At the r²SCAN+rVV10 with HSE06 band edges level, a vertical MoSTe/W$_{0.75}$Mo$_{0.25}$S$_2$ heterostructure of monolayers shows a ΔE$_c$ (MoSTe relative to W0.75Mo0.25S2) of 0.606 eV.

At the r²SCAN+rVV10 level, a SiGe(110)/Dy$_2$O$_2$Te(103) junction shows a work per unit area to separate the interface into two free surfaces of 1.21 J/m^2, a closest atomic contact across the interface of 1.77 Å and a potential step due to the interface dipole of 1.57 eV.

At the r²SCAN+rVV10 with HSE06 band edges level, the Te(10-10)/BaSb$_2$O$_6$(11-20) heterojunction shows a ΔE$_v$ (Te relative to BaSb$_2$O$_6$) of 3.56 eV and a ΔE$_c$ (Te relative to BaSb$_2$O$_6$) of -0.892 eV.

At the r²SCAN+rVV10 with HSE06 band edges level, the Si$_3$Ge(112) [diamond structure (110)]/AlP(110) heterojunction shows a ΔE$_v$ (Si$_3$Ge relative to AlP) of 1.43 eV and a ΔE$_c$ (Si$_3$Ge relative to AlP) of -0.0110 eV.

According to r²SCAN+rVV10, P63/mmc Cd(0001) on Fd-3m ZrW2(111) has a work per unit area to separate the interface into two free surfaces of 3.54 J/m^2, a closest atomic contact across the interface of 2.95 Å and a junction contact potential of -0.942 eV.

According to r²SCAN+rVV10 with HSE06 band edges, Fm-3m Pb(110) on Cmc21 HfGeTe4(010) (remark: this method failed a lab check: a barrier's change between two metals on one substrate) has a barrier height Φ$_{Bn}$ of 0.529 eV and a barrier height Φ$_{Bp}$ of 0.123 eV.

At the r²SCAN+rVV10 level, a MnTe(11-20)/ZrGeO$_4$(001) junction shows a work per unit area to separate the interface into two free surfaces of 0.673 J/m^2, a closest atomic contact across the interface of 2.21 Å and a potential step due to the interface dipole of 1.01 eV.

According to r²SCAN+rVV10, a NiSi$_3$P$_4$(102)/trigonal SiO$_2$(10-10) junction has a closest atomic contact across the interface of 1.62 Å.

At the r²SCAN+rVV10 level, a rhombohedral GeTe(11-20)/BaZnO$_2$(10-10) junction shows a work per unit area to separate the interface into two free surfaces of 1.19 J/m^2, a closest atomic contact across the interface of 1.81 Å and a potential step due to the interface dipole of 1.83 eV.

According to r²SCAN+rVV10 with HSE06 band edges, a V$_5$Si$_3$(110)/AlInP$_2$(100) [zincblende (110)] Schottky contact (remark: this method failed a lab check: a barrier's change between two metals on one substrate) has a barrier height Φ$_{Bn}$ of 0.769 eV and a barrier height Φ$_{Bp}$ of 1.42 eV.

According to r²SCAN+rVV10 with HSE06 band edges, Fm-3m TiN(100) on I-42d AgGaSe2(101) (remark: this method failed a lab check: a barrier's change between two metals on one substrate) has a barrier height Φ$_{Bn}$ of 0.970 eV and a barrier height Φ$_{Bp}$ of 0.419 eV.

According to r²SCAN+rVV10, a LaSe(100)/PbS(100) junction has a closest atomic contact across the interface of 2.98 Å and a potential step due to the interface dipole of -0.853 eV.